Simulation summary

Within r2SCAN+rVV10, monoclinic HgPb2O2Cl2(001) surface (space group No. 12) is found to have an EA (semi-local DFT) of 3.46 eV and a semilocal IP of 6.01 eV.

Within DFT (r2SCAN), tetragonal thorium osmium silicide (ThOsSi3) (space group No. 107) is found to have a theoretical VBM–CBM gap of 0.0 eV.

Within DFT (r2SCAN), orthorhombic lithium metasilicate (space group No. 20) is found to have a ρ of 2.57 g/cm³, an energy relative to competing phases of 34 meV atom⁻¹ and an E_coh of 5.42 eV atom⁻¹. Experiment gives Li2SiO3 (Cmc21) a density of 2.48 g/cm³.

Within PBEsol, InSe: monolayer InSe with 2 O added and 1 Se removed, structure 4999e5 is found to have a total energy change from the initial state of -0.75 eV.

rhombohedral CuSr2O2Cl (space group No. 166) was studied in hybrid DFT (HSE06), where its theoretical min. direct gap equals 4.28 eV.

orthorhombic SrTbAl4 intermetallic (space group No. 51) was studied in DFT (r2SCAN) (remark: 4f levels left out), where its theoretical VBM–CBM gap equals 0.0 eV.

the Ca contact to InP(110) with 2 monolayers of interfacial MgS was studied in PBEsol line-up and work functions (HSE06 valence edge cancels), where its Schottky pinning parameter S equals 0.43.

Within r2SCAN+rVV10, the (111) surface of cubic TiNiBi intermetallic (space group No. 216) is found to have a surface energy γ of 1.1 J/m2.